{"formula": "rutile SnO₂", "sg": "P4₂/mnm, no. 136", "case": "Nb-In pair (NbSn–InSn), charge +1, spin 1/2, about Cs symmetry, nucleus: Sn with 6 O at 2.01 to 2.18 Å, 2.18 Å from the atom with the most spin", "xc": "DFT-HSE06", "remark": "the isotropic part lacks core polarization", "principal ¹¹⁹Sn hyperfine coupling constant of smallest magnitude [MHz]": 92.8, "intermediate-magnitude principal component of the tin-119 hyperfine interaction [MHz]": 99.4, "principal ¹¹⁹Sn hyperfine coupling constant of largest magnitude [MHz]": 113}